When a freestanding sheet of NiNbTe₅ (Cmcm, #63) (2-layer) is calculated with HSE06+D3(BJ), the theoretical energy band gap is 0.00 eV. When a (101̄0) slab of Sn₃CuAuCo (P3̄m1, #164) (3.5-Å-thick slab) is calculated with r2SCAN+rVV10, the theoretical energy band gap is 0.00 eV. When NiMn₃Se₆ (R3̄, #148) is calculated with HSE (remark: doubtful), the theoretical energy band gap is 0.00 eV. When a (100) slab of PtCaH₄ (Immm, #71) (7.7-Å-thick slab) is calculated with HISS+SOC, the theoretical energy band gap is 2.87 eV. We ran HSE12s on a (101̄0) slab of InPt₄Sc₃ (R3̄m, #166) (5.3-Å-thick slab) and found that its theoretical energy band gap is 0.00 eV. We ran HSE12s on Zn₄STe₃ (I4̄2m, #121) (remark: doubtful: differences from other cells or methods may come from unequal k-meshes, smearings or other settings) and found that its theoretical energy band gap is 2.28 eV. We ran HSE on Zr₅Mg₄ (I4/mmm, #139) and found that its theoretical energy band gap is 0.00 eV. We ran r²SCAN on a (010) slab of AlGaB₂P₄ (Cm, #8) (8.7-Å-thick slab) and found that its theoretical energy band gap is 0.97 eV. When a (010) slab of IrTe₅ (C2/m, #12) (4.1-Å-thick slab) is calculated with HSE, the theoretical energy band gap is 0.00 eV. We ran HISS on the (101) surface of Ta2Ge (I4/mcm) (10.0 Å film) and found that its theoretical energy band gap is 0.00 eV. When bulk Ta2Ge (phase not stated) is measured, the band gap is 0 eV (a metal, no gap). When a (110) slab of Rh₃Ir (Pmmm, #47) (6.6-Å-thick slab) is calculated with r²SCAN, the theoretical energy band gap is 0.00 eV. When a (010) slab of Hf₃Lu₄O₁₂ (P1̄, #2) (12.1-Å-thick slab) is calculated with r²SCAN, the theoretical energy band gap is 4.33 eV.